First-principles data

r²SCAN predicts that the Ga4NiTi5(110) surface [P4/mmm, #123] (slab thickness = 5.9 Å) has a surface energy σ of 1.7 J m⁻².